Simulation summary

| crystal | symmetry | system | functional | largest Ru–ligand distance in the first coordination shell [Å] | mean ε_trans [%] |
|---|---|---|---|---|---|
| RuNbO4 | Cmmm | +2.4% uniaxial strain along [100] | DFT (LDA) | 1.992 | -0.580 |
| RuCuAl | Fmmm | +0.8% uniaxial strain along [001] | DFT (PBEsol) | 2.932 | -0.253 |